formula & symmetry & functional & result \\
\hline
orthorhombic lanthanum nitride (LaN) & No. 59 & r2SCAN & electron density of states mass 0.67 m_e; effective density of conduction states at 300 K 1.4e+19 per cm³; distance to the next conduction band 0.09 eV; hole mass 0.74 m_e; hole density of states mass 2.0 m_e; effective density of valence states at 300 K 6.9e+19 per cm³ \\
orthorhombic thallium titanium oxide (Tl$_2$TiO$_3$) & No. 62 & r2SCAN & electron density of states mass 0.45 m_e; effective density of conduction states at 300 K 7.7e+18 per cm³; distance to the next conduction band 0.68 eV; hole mass 3.3 m_e; hole density of states mass 8.6 m_e; effective density of valence states at 300 K 6.3e+20 per cm³ \\
monoclinic strontium cobalt fluoride (SrCoF$_6$) & No. 12 & r2SCAN+U & electron density of states mass 27 m_e; effective density of conduction states at 300 K 3.6e+21 per cm³; distance to the next conduction band of its spin 0.38 eV; hole mass 6.8 m_e; hole density of states mass 7.3 m_e; effective density of valence states at 300 K 4.9e+20 per cm³ \\
orthorhombic vanadium oxide (VO$_2$) & No. 61 & r2SCAN+U & electron density of states mass 0.79 m_e; effective density of conduction states at 300 K 1.8e+19 per cm³; distance to the next conduction band of its spin 0.19 eV; distance to the conduction bottom of the other spin 0.96 eV; hole mass 2.2 m_e; hole density of states mass 1.8 m_e \\
AgMnBrCl6 & C2 & r2SCAN+U+rVV10 & electron density of states mass 7.7 m_e; effective density of conduction states at 300 K 5.4e+20 per cm³; distance to the next conduction band of its spin 0.28 eV; hole mass 3.1 m_e; hole density of states mass 4.6 m_e; effective density of valence states at 300 K 2.5e+20 per cm³ \\
monoclinic potassium sodium platinum oxide (K$_3$NaPt$_2$O$_6$) & No. 12 & r2SCAN & electron density of states mass 6.0 m_e; effective density of conduction states at 300 K 3.6e+20 per cm³; distance to the next conduction band 0.20 eV; hole mass 1.9 m_e; hole density of states mass 3.7 m_e; effective density of valence states at 300 K 1.8e+20 per cm³ \\
Li2PtO3 & C2/m & r2SCAN & electron density of states mass 2.3 m_e; effective density of conduction states at 300 K 8.9e+19 per cm³; distance to the next conduction band 0.26 eV; hole mass 4.1 m_e; hole density of states mass 8.3 m_e; effective density of valence states at 300 K 6e+20 per cm³ \\
triclinic C$_{13}$H$_{11}$NO & No. 2 & r2SCAN+rVV10 & electron density of states mass 9.5 m_e; effective density of conduction states at 300 K 7.3e+20 per cm³; distance to the next conduction band 0.01 eV; hole mass 9.0 m_e; hole density of states mass 7.6 m_e; effective density of valence states at 300 K 5.2e+20 per cm³ \\
monoclinic cesium actinium palladium oxide (CsAcPdO$_3$) & No. 12 & r2SCAN & electron density of states mass 1.4 m_e; effective density of conduction states at 300 K 4.3e+19 per cm³; distance to the next conduction band 0.10 eV; hole mass 3.0 m_e; hole density of states mass 5.5 m_e; effective density of valence states at 300 K 3.2e+20 per cm³ \\
tetragonal LiLaOSe & No. 129 & r2SCAN & electron density of states mass 0.67 m_e; effective density of conduction states at 300 K 1.4e+19 per cm³; distance to the next conduction band 0.15 eV; hole mass 0.88 m_e; hole density of states mass 2.4 m_e; effective density of valence states at 300 K 9.3e+19 per cm³ \\
LiLaNp2O8 & Cmmm & r2SCAN & electron density of states mass 20 m_e; effective density of conduction states at 300 K 2.2e+21 per cm³; distance to the next conduction band of its spin 0.00 eV; hole mass 35 m_e; hole density of states mass 16 m_e; effective density of valence states at 300 K 1.5e+21 per cm³ \\
K4(H3AsO4)(HSO4)2(SO4) & P-1 & r2SCAN & electron density of states mass 1.0 m_e; effective density of conduction states at 300 K 2.5e+19 per cm³; distance to the next conduction band 0.42 eV; hole density of states mass 34 m_e; effective density of valence states at 300 K 4.9e+21 per cm³; distance to the next valence band 0.00 eV \\
Cs4GeTe6 & P21/c & r2SCAN+rVV10 & electron density of states mass 1.4 m_e; effective density of conduction states at 300 K 4e+19 per cm³; distance to the next conduction band 0.00 eV; hole mass 5.3 m_e; hole density of states mass 5.6 m_e; effective density of valence states at 300 K 3.3e+20 per cm³ \\
rhombohedral cesium rubidium cadmium phosphide (Cs$_2$Rb$_2$CdP$_2$) & No. 166 & r2SCAN+rVV10 & electron density of states mass 0.31 m_e; effective density of conduction states at 300 K 4.3e+18 per cm³; distance to the next conduction band 1.42 eV; hole mass 1.6 m_e; hole density of states mass 3.2 m_e; effective density of valence states at 300 K 1.4e+20 per cm³ \\
orthorhombic cesium sodium iodide (CsNa$_2$I$_3$) & No. 71 & r2SCAN+rVV10 & electron density of states mass 0.33 m_e; effective density of conduction states at 300 K 4.8e+18 per cm³; distance to the next conduction band 1.00 eV; hole mass 1.5 m_e; hole density of states mass 1.8 m_e; effective density of valence states at 300 K 6e+19 per cm³ \\
monoclinic lanthanum phosphide (LaP$_2$) & No. 14 & r2SCAN & electron density of states mass 0.69 m_e; effective density of conduction states at 300 K 1.4e+19 per cm³; distance to the next conduction band 0.00 eV; hole mass 0.51 m_e; hole density of states mass 0.67 m_e; effective density of valence states at 300 K 1.4e+19 per cm³ \\
rhombohedral SrSiF$_6$ & No. 148 & r2SCAN & electron density of states mass 0.55 m_e; effective density of conduction states at 300 K 1e+19 per cm³; distance to the next conduction band 1.97 eV; hole mass 14 m_e; hole density of states mass 25 m_e; effective density of valence states at 300 K 3.1e+21 per cm³ \\
monoclinic (NH$_4$)$_2$C$_4$N$_{12}$ & No. 12 & r2SCAN+rVV10 & electron density of states mass 20 m_e; effective density of conduction states at 300 K 2.3e+21 per cm³; distance to the next conduction band 0.56 eV; hole mass 28 m_e; hole density of states mass 15 m_e; effective density of valence states at 300 K 1.5e+21 per cm³ \\
monoclinic LaSbO$_4$ & No. 14 & r2SCAN & electron density of states mass 0.55 m_e; effective density of conduction states at 300 K 1e+19 per cm³; distance to the next conduction band 0.64 eV; hole mass 2.5 m_e; hole density of states mass 2.5 m_e; effective density of valence states at 300 K 9.7e+19 per cm³ \\
orthorhombic Ba$_3$Te$_2$S & No. 71 & r2SCAN+rVV10 & electron density of states mass 0.90 m_e; effective density of conduction states at 300 K 2.1e+19 per cm³; distance to the next conduction band 0.34 eV; hole mass 0.63 m_e; hole density of states mass 0.73 m_e; effective density of valence states at 300 K 1.6e+19 per cm³ \\
Rb2KIrCl6 & P-3m1 & r2SCAN+rVV10 & electron density of states mass 3.7 m_e; effective density of conduction states at 300 K 1.8e+20 per cm³; distance to the next conduction band 0.37 eV; hole mass 6.7 m_e; hole density of states mass 16 m_e; effective density of valence states at 300 K 1.6e+21 per cm³ \\
triclinic C$_{17}$H$_{13}$NOS$_2$ & No. 2 & r2SCAN+rVV10 & electron density of states mass 5.2 m_e; effective density of conduction states at 300 K 3e+20 per cm³; distance to the next conduction band 0.19 eV; hole mass 3.6 m_e; hole density of states mass 4.5 m_e; effective density of valence states at 300 K 2.4e+20 per cm³ \\
PbTcO4Cl & C2/m & r2SCAN+rVV10 & electron density of states mass 3.9 m_e; effective density of conduction states at 300 K 1.9e+20 per cm³; distance to the next conduction band 0.15 eV; hole mass 2.8 m_e; hole density of states mass 4.1 m_e; effective density of valence states at 300 K 2.1e+20 per cm³ \\
Tl₃Nd₂DyTe₆ & C2/m & r2SCAN+rVV10 & electron density of states mass 2.3 m_e; effective density of conduction states at 300 K 8.7e+19 per cm³; distance to the next conduction band 0.13 eV; hole mass 0.22 m_e; hole density of states mass 0.22 m_e; effective density of valence states at 300 K 2.5e+18 per cm³ \\